First-principles data

YAG (Y$_{3}$Al$_{5}$O$_{12}$) [Ia$\bar{3}$d, no. 230], scandium on the aluminum site, site 16a, first coordination shell 6 × O, average site–O distance 1.92 Å by r²SCAN (remark: this charge state isn't settled) -> distance between Sc and its nearest neighbor O in the +1 charge state 2.05 Å, Sc off-site displacement, q = +1 0.04 Å
rhombohedral BaTiO$_{3}$, scandium on the titanium site by DD-RSH-CAM -> distance between Sc and its nearest neighbor O in the +1 charge state 2.02 Å, Sc off-site displacement, q = +1 0.25 Å, distance between Sc and its nearest neighbor O in the -1 charge state 2.08 Å, Sc off-site displacement, q = -1 0.11 Å